First-principles data

Formula	System	Method	Remark	XPS chemical shift of Ti 2p3/2 from the substrate component [eV]	Initial-state component of the Ti 2p3/2 binding energy shift with respect to the substrate line [eV]	Core-hole screening contribution to the Ti 2p3/2 BE shift relative to the substrate signal [eV]
hydroxylated (001) surface of anatase TiO2 with 4.7 terminal OH groups per nm²	surface Ti atom (bonded to 4 O, and to 2 F of the adsorbate; 1.6 Å below the adsorbate-free surface's top heavy atom; one of 2 alike) beside reacted MoF6 (split into F5MoO (with O from the slab, on Ti) and F (on Ti)), coverage 0.78 × 10¹⁴ cm⁻²	r²SCAN ΔSCF on r²SCAN+rVV10 geometries	its lab check passed, but had no case like this; the real surface's full reconstruction is left out; other products may be lower; less sure for a transition metal in a compound	0.23	-0.05	0.28